Simulation summary

formula	case	measured	functional	remark	acceptor level (0/-1) above E_v [eV]	pressure derivative of the (0/-1) level position above the valence-band maximum [meV/GPa]	pressure coefficient of the depth of the (0/-1) charge transition level below the conduction band edge [meV/GPa]
elemental silicon-I	Ru interstitial defect (Ru(i)), in its lowest form at each charge	Si (Fd-3m): defect level below the conduction band 0.14 eV (single crystal, for Ru, acceptor, interstitial, DLTS)	r2SCAN meta-GGA	one charge would lose its carrier to a band	0.79	-17	-1